Computed values

LiScAlNbO6 [Pm] by DFT (PBEsol) -> mean distance from the Sc site to its 3 nearest neighbours 2.065 Å